Computed values

| crystal | space group | case | theory | remark | result | lab value |
|---|---|---|---|---|---|---|
| rhombohedral Sr$_2$Pd | R-3m, no. 166 | - | DFT (r2SCAN) | - | formation enthalpy -0.42 eV per atom | - |
| rhombohedral Cs$_4$Na$_3$Ac$_7$O$_{14}$ | R3m, no. 160 | - | DFT (r2SCAN) | - | atomic volume 20.5 A^3/atom | - |
| monoclinic Li$_2$B$_2$TeSe$_3$ | C2, no. 5 | - | DFT (r2SCAN) | - | formation enthalpy -0.56 eV per atom | - |
| BiCl | C2/m | - | hybrid DFT (HSE06) | - | computed direct gap E$_g$^dir 1.10 eV | - |
| triclinic triarsenic acid | P-1, no. 2 | - | HSE06+D3 | - | formation enthalpy -1.14 eV per atom | (As2O5)3(H2O)5 (phase not stated): formation enthalpy -1007.5 kcal/mol (298 K) |
| rhombohedral K$_4$Te$_3$ | R-3m, no. 166 | - | r2SCAN+rVV10 | - | frequency of the softest optical mode at the Brillouin-zone center 33 cm⁻¹; highest zone-centre phonon wavenumber with the longitudinal-optical (LO) correction 150 cm⁻¹ | - |
| BaCaF4 | Cmc21 | - | r2SCAN, of the electrons alone, at long wavelengths | - | n 1.477; birefringence Δn 0.025 | - |
| trigonal Sn$_2$(BF$_4$)Cl$_3$ | P31m, no. 157 | - | vdW-DF2 | - | density ρ 3.45 g/cm³ | - |
| hexagonal Zn$_4$GaAl | P6$_3$/mmc, no. 194 | - | DFT-PBEsol | - | atomic volume 15.2 A^3/atom | - |
| monoclinic calcium metavanadate | C2/m, no. 12 | gap: G0W0 | the Bethe-Salpeter equation (on r2SCAN's bands, from G0W0's gap) | - | computed excitation energy of the lowest bright exciton (using the G0W0 quasiparticle gap) 3.27 eV | - |
| orthorhombic Sn(NH$_2$)I | Immm, no. 71 | - | r2SCAN with independent particles and optB86b-vdW's gap | - | ion-clamped dielectric constant within the independent-particle approximation (IPA) 7.49; polarization anisotropy of the absorption onset 1.58 eV | - |
| rhombohedral Cs$_3$Sc$_2$Cl$_9$ | R-3c, no. 167 | - | r2SCAN+rVV10 | - | net magnetization 0.00 μB per atom | - |
| monoclinic HgPdPt$_3$S$_5$ | C2, no. 5 | - | r2SCAN+rVV10 | without LO-TO splitting | top zone-centre optical mode 457 cm⁻¹ | - |
| CaPO3F | P63mc | - | DFT (r2SCAN) | - | atomic volume 14.3 A^3/atom | - |
| Ba2Si | Fm-3m | - | hybrid DFT (HSE06) | - | net magnetization 0.00 μB per atom | - |
| rhombohedral RaPoO$_3$ | R3c, no. 161 | - | hybrid DFT (HSE06) | - | computed bandgap energy 3.03 eV | - |
| rhombohedral Li$_3$BaCd$_2$P$_3$ | R3m, no. 160 | - | r2SCAN+rVV10 | - | formation enthalpy -0.74 eV per atom | - |
| tetragonal BaAu$_2$O$_4$ | I4$_1$/a, no. 88 | - | DD-r2SCANH with spin-orbit coupling | - | difference between the lowest direct and fundamental band gaps (E$_{dir}$ − E$_g$) in DD-r2SCANH 0.00 eV | - |
| tetragonal thorium nitride chloride | P4/nmm, no. 129 | - | hybrid DFT (HSE06) | - | formation enthalpy -2.28 eV per atom | - |
| monoclinic Ac$_2$MgZrO$_6$ | P2$_1$/m, no. 11 | - | DFT (r2SCAN) | - | ε(0) 27.8 | - |
| trigonal SnTaSeS | P3m1, no. 156 | - | DFT (r2SCAN) | - | atomic volume 22.3 A^3/atom | - |
| CrVO4-type indium phosphate | Cmcm, no. 63 | - | DFT (r2SCAN) | - | formation enthalpy -2.25 eV per atom | - |
| tetragonal LaRh$_2$Ge$_2$ | I4/mmm, no. 139 | - | DFT (r2SCAN) | - | density ρ 8.66 g/cm³; energy relative to competing phases -58 meV atom⁻¹; total density of states (TDOS) at E$_F$ 0.50 per eV per atom | - |
| tetragonal Mg$_3$Pt$_3$SnGe$_2$ | I-4m2, no. 119 | - | DFT (r2SCAN) | - | energy width of the hyperbolic regime 0.00 eV; C*$_{ab}$ 35; lightness L* 90; a* -6; CIELAB b* 34; minimum plasma frequency over polarization directions 6.02 eV | - |
| cubic Rh$_2$S | Fm-3m, no. 225 | - | DFT-PBEsol | - | net magnetization 0.00 μB per atom | - |
| rhombohedral Y$_2$PSe | R-3m, no. 166 | - | DFT (r2SCAN) | - | formation enthalpy -2.05 eV per atom | - |
| tetragonal MnIr$_4$ | I4/m, no. 87 | - | DFT (r2SCAN) | - | net magnetization 0.00 μB per atom | - |
| Ba2AsBr | R-3m | - | r2SCAN+rVV10 | - | m*$_{DOS}$,e 1.09 m_0; smallest principal value of the conduction-band effective mass tensor 0.44 m_0; electron effective mass in the heaviest direction 0.46 m_0; splitting between the lowest and next conduction bands at the conduction band minimum 2.24 eV; m*$_{DOS}$,h 9.56 m_0; hole effective mass in the lightest direction 2.36 m_0 | - |
| monoclinic TlCuZrTe$_3$ | P2$_1$/m, no. 11 | - | DFT (r2SCAN) | - | formation enthalpy -0.69 eV per atom | - |
| tetragonal LiMoAlSi | I-4m2, no. 119 | - | DFT (r2SCAN) | - | atomic volume 13.4 A^3/atom | - |
| K2ZrGeSe4 | I-42m | - | DFT (r2SCAN) | - | net magnetization 0.00 μB per atom | - |
| tetragonal NaInSnTe$_4$ | I-4, no. 82 | - | DFT (r2SCAN) | - | atomic volume 39.0 A^3/atom | - |